DFT results

wurtzite CoO(0001) with 5.7 bridging OH per nm² (a model of cobalt's native oxide) versus methylated amorphous SiO2 (a model of SiOCH), with 2.8 Si-CH3 and 1.4 OH per nm², initial uptake of bis(ethylcyclopentadienyl)ruthenium after the inhibitor acetic acid (100 Pa; a layer with a one-molecule gap in each cell wherever it stays, which leaves SiOCH with none), precursor partial pressure 10 Pa / transition-state theory on rev-vdW-DF2//r2SCAN+rVV10 (no better than guessing on published processes) (remark: this method missed its lab check on sticking probabilities; first steps on ideal surfaces, not a film's selectivity; one patch of a glass that a learned potential made; the limits are for a further step that takes 1 s or no time; the slab may have a lower form; this approach missed its lab check on selectivity; this method nearly closes the oxide's gap; uptake on SiOCH may be too high; uptake on oxidised Co may be too low) / lower-bound log₁₀ uptake-rate ratio, oxidised Co/SiOCH, at 150 °C -5.2 / upper bound on log10(rox-Co/r_SiOCH) at 150 °C -2.3